Calculated properties

| crystal | system | method | remark | result |
|---|---|---|---|---|
| neutral Si–Ge bond hydrolysis in Si(GeH₃)₂(OH)–GeH₃ (SiGe cluster model) in water | associative route in pure H₂O, 3 explicit waters in addition to the reactants | ωB97M-V/C-PCM//B3LYP-D4 | this method missed its lab check | Gibbs free energy change from the separated reactants to the product complex at 25 °C -59.0 kJ/mol |
| the (211) twin boundary in rutile TiO2 | - | DFT (r2SCAN) | not checked against measurements | Griffith work of fracture of the perfect crystal on the boundary planes 2.41 J m⁻² |
| the reaction MoH2Cp2* → MoH2(Cp)* + (Cp)* on Mo(110) precovered with 1.7 (Cp) per nm² | 1.75 nm² cell | rev-vdW-DF2 | this method missed its lab check on clean surfaces' barriers; the barrier may be far too high, as the path may not begin at the reactant's lowest pose | activation barrier relative to the adsorbed reactant 1.02 eV; transition-state energy relative to the gas-phase reactant -3.13 eV |
| a-Si₃N₄ with 4.3 NH₂/nm² and 4.3 NH/nm² | reaction [CH3O3S]* + HfCp(NMe2)3 → NMe2* + [CH3O3S]Hf(C5H5)(NMe2)2 (HfCp(NMe2)3 = (cyclopentadienyl)tris(dimethylamido)hafnium) at a full inhibitor layer of methanesulfonic acid (bound by MeSO3H + NH2* → CH3SO3* + NH3; 3.4 per nm²), less one molecule per cell,, slab cell with a surface area of 1.16 nm² | r²SCAN+rVV10 | an unconfirmed saddle; one patch of a glass that a learned potential made; the slab has a lower form | reacting Hf-O distance at the transition state 3.91 Å; reacting N-Si distance at the transition state 2.43 Å; reacting Hf-N distance at the transition state 2.41 Å; reacting O-Si distance at the transition state 1.74 Å |